Simulation summary

At the r²SCANh level, HgZn7In16O32 (space group No. 215) shows an average volume per atom of 13 Å3/atom.
According to r²SCAN, the (321) face of Mg3Zn12SnS16 (space group No. 217) (remark: perhaps lowered by a distortion) has an E_surf of 0.6 J/m2.
According to r²SCAN, Sr24Nb15TeO64 (space group No. 160) (remark: the magnetic order is undecided) has a maximum on-site magnetic moment of 0.20 Bohr magnetons and a spontaneous magnetization of 0.01 T.
According to the study of doping limits (r²SCAN, against HSE06's band edges), BaHo2O4 (space group No. 62) has an n-type doping limit below the CBM of 0.12 eV and an E_pin(p-type) − E_VBM of 0.65 eV.
According to GGA-PBEsol, LaPt5Ge3 (space group Cmcm) has a density ρ of 13.58 g/cc and a total density of states (TDOS) at EF of 0.37 per eV per atom.
At the r²SCAN level, YZrIn6 (space group No. 123) shows a calculated band gap of 0.0 eV.
According to r²SCAN, Y7Al24TiO48 (space group No. 5) has a calculated band gap of 1.3 eV.
According to r²SCAN, Ta4BeB3 (space group No. 25) has a density ρ of 13.71 g/cc, an energy above the lowest-energy combination of other phases of -11 meV per atom, a crystal binding energy relative to isolated atoms of 7.55 eV atom⁻¹ and a total density of states (TDOS) at EF of 0.21 per eV per atom.
According to the study of a defect (r²SCAN, against HSE06's band edges), Ca at an interstitial site in erbium orthovanadate (space group No. 88) has a ΔHf of the defect at EF = E_VBM + Eg/2 in its most favorable growth limit of 3.08 eV and an interstitial E_f at EF = Eg/2 (elemental chemical potential) of -0.71 eV.
At the r²SCAN level, MgCd2S3 (space group No. 36) shows an E_f of -1.1 eV atom⁻¹.
At the r²SCAN level, La2InTe (space group No. 123) shows a bulk modulus B0 of 53 GPa.
At the r²SCAN level, CrRh7 (space group No. 225) shows a shear modulus of 152 GPa and a Young's modulus of 382 GPa.
At the r²SCAN level, the (130) surface of Hf2ZrAs (space group Cmcm) shows an E_surf of 1.8 J/m2.
At the the study of a molecule's splitting in DFT (r²SCAN, on a path from the gas that only a learned potential relaxed) level, the (100) face of NbWNi6 (space group No. 25) (remark: on the WNi3 side of (100)) shows a r2SCAN E_act for surface dissociation of H2S (gas-phase initial state) of 0.00 eV.
At the r²SCAN level, La2Bi4O9 (space group No. 14) shows a magnetization M of 0.0 Bohr magnetons per atom.
At the r²SCAN+rVV10 level, the (001) face of La4Bi3Te (space group No. 139) shows an E_surf of 0.6 J/m2.
According to the study of adsorption in BEEF-vdW (on RPBE's structures), the (20-1) face of HfZr4N (space group No. 15) (slab: large) has a BEEF-vdW ensemble standard deviation of the CO adsorption energy of 0.32 eV.
Measurements on AgInSe2 (I-42d) find a cohesive energy of 3.122 eV per atom (mass spectrometry). Measurements on AgInSe2 (chalcopyrite, I-42d) find a density of 5.81 g/cm³ (X-ray). According to r²SCAN+rVV10, chalcopyrite silver indium selenide (space group No. 122) (without spin polarization) has a density ρ of 5.73 g/cc and a crystal binding energy relative to isolated atoms of 3.30 eV atom⁻¹.
At the r²SCAN level, scandium metaphosphate (space group No. 9) shows a self-trapped hole (STH) level above Ev of 2.67 eV and a self-trapping energy for holes of 1.08 eV.
At the r²SCAN level, D1a MoNi4 shows a density ρ of 9.70 g/cc, an energy above the lowest-energy combination of other phases of 6 meV per atom, a crystal binding energy relative to isolated atoms of 4.89 eV atom⁻¹ and a total density of states (TDOS) at EF of 1.06 per eV per atom.
At the HSE level, hatchite (TlAgPbAs2S5) shows a calculated band gap of 2.1 eV.
According to r²SCAN+rVV10, BaRh2Zn3 (space group No. 63) has a bulk modulus B0 of 89 GPa.
At the r²SCAN+rVV10 level, K3NbTe4 (space group No. 62) (remark: no self-trapped carrier was found) shows a self-trapping energy for holes of 0.00 eV.
According to r²SCAN, the (201) surface of YPtGe (space group Pnma) has an E_surf of 1.4 J/m2.
According to r²SCAN, Pr5Pb2Bi2 (space group No. 64) has a bulk modulus B0 of 52 GPa.
At the r²SCAN level, the (112) face of LaMn2PN (space group No. 63) shows an E_surf of 1.1 J/m2.
According to HSE, CuGa2AsTe2 (space group I-4m2) has an E_f of -0.4 eV atom⁻¹.
According to r²SCAN, the (10-10) surface of WAlSi (space group P3212) has an E_surf of 2.4 J/m2.
According to r²SCAN, the (112) face of ditantalum silicide (space group No. 70) has a WF of 4.2 eV.
According to HSE, AgInTeS (space group I212121) has an E_f of -0.5 eV atom⁻¹.
At the the study of a defect (r²SCAN+rVV10, against HSE06's band edges) level, F at an interstitial site in CdIn4Sb4Se (space group No. 160) shows a ΔHf of the defect at EF = E_VBM + Eg/2 in its most favorable growth limit of 0.40 eV and an interstitial E_f at EF = Eg/2 (elemental chemical potential) of -3.24 eV.
According to r²SCAN+rVV10, Ir4Ge5 (space group P-4c2) has an average volume per atom of 16 Å3/atom.